cubic boron nitride, nitrogen self-interstitial (Nᵢ), charge +1, spin 1, about D2d symmetry, nucleus: B with 4 N at 1.53 to 1.58 Å, 2.51 Å from the atom with the most spin, mean of 4 alike by HSE (remark: in a test radical the isotropic part was over 25% off the all-electron value) => ¹¹B Fermi contact term A_iso 0.83 MHz, b(¹¹B) (A∥ = a + 2b) 0.88 MHz
α-quartz silica [P3₂21, no. 154], boron-carbon pair (B(Si)–C(O)), charge -1, spin 1, about C1 symmetry, nucleus: B with 3 O at 1.47 Å and 1 C at 1.59 Å, part of the defect, 1.59 Å from the atom with the most spin by DD-PBE0 on HSE06 geometries => ¹¹B Fermi contact term A_iso -21.3 MHz, b(¹¹B) (A∥ = a + 2b) 2.10 MHz, ¹¹B quadrupolar coupling constant CQ -1.06 MHz, atomic spin population (Voronoi partitioning) 0.004 electrons